When a surface Hf atom (bonded to 6 O, and to F of the adsorbate; 1.3 Å below the adsorbate-free surface's top heavy atom; one of 2 alike) beside reacted SiF4 (split into F3Si (on Hf and O) and F (on Hf)) on HfO$_{2}$($\bar{1}$11) (monoclinic, clean surface) (at a coverage of 0.76/nm²) is calculated with r2SCAN ΔSCF on r2SCAN+rVV10 geometries (remark: its lab check passed, but had no case like this; other products may be lower; less sure for a transition metal in a compound), the Hf 4f7/2 CLS relative to the substrate component is 0.10 eV, the Hf 4f7/2 XPS shift due to initial-state effects, measured from the substrate's own peak is -0.07 eV and the final-state (screening) contribution to the Hf 4f7/2 binding energy shift from the substrate line is 0.17 eV.